{"formula": "C2H5 adsorbed on an Ir(111) slab already carrying 2.5 Me-amd per nm²", "case": "1.61 nm² cell, Me-amd: N,N'-dimethylacetamidinate", "xc": "r²SCAN+rVV10//rev-vdW-DF2", "remark": "the same calculation in rev-vdW-DF2 missed its lab check on clean surfaces", "E_form using CH4 gas and H2 gas as references [eV]": 0.83}
{"formula": "interstitial C near the interface of SiO2 on 4H-SiC(1-100)", "case": "5.1 Å into the amorphous SiO2 from interface 2, bonded to 1 O + 1 Si at charge +2, bonded to 1 O + 2 Si at charge -2, Fermi level at the VBM of 4H-SiC, against graphite", "xc": "HISS", "remark": "one site in one model; includes a wider rearrangement of the stack; its depth differs with its charge; not checked against measurements", "defect formation energy in charge state -1 [eV]": 8.17, "defect formation energy in charge state -2 [eV]": 13.30}
{"formula": "CHOH adsorbed on Ru(10-15) precovered with 5.9 C2H5 per nm²", "case": "1.35 nm² cell", "xc": "r²SCAN+rVV10//rev-vdW-DF2", "remark": "the same calculation in rev-vdW-DF2 missed its lab check on clean surfaces; the layer rearranges into a higher form than its reference, and a lower one may exist; the layer has a lower arrangement that the search missed; the search may have missed a lower arrangement of the layer", "formation energy E_f with respect to gaseous CH4, H2O and H2 [eV]": 1.33, "change in adsorbate binding energy from the clean surface (positive = weakened, negative = strengthened) [eV]": 0.42}